Computed values

compound, space group, method, bulk modulus [GPa]
cubic CaMg, Pm-3m, DFT-PBEsol, 27
monoclinic Rb3KHg2Pb2, Pm, DFT-PBEsol, 12
tetragonal AuGaGeSe4, I-4, vdW-DF-C09, 43
orthorhombic Sr2Ni2SiGe5, Amm2, MACE-MPA-0 (machine-learned potential), 75